{"formula": "orthorhombic Sn₂SiGeO₈", "sg": "Immm, No. 71", "xc": "rigid-ion Morse (force field)", "VRH shear modulus G [GPa]": 129.4, "Hill Young's modulus EH [GPa]": 331.9, "max. Γ phonon freq. (computed cell) [cm-1]": 939.5, "mixing enthalpy with respect to Cmmm SnGeO₄ and Cmmm SnSiO₄ [meV atom⁻¹]": 7.380, "Hill-averaged Poisson ratio": 0.282, "polycrystalline longitudinal sound velocity [km s⁻¹]": 8.272}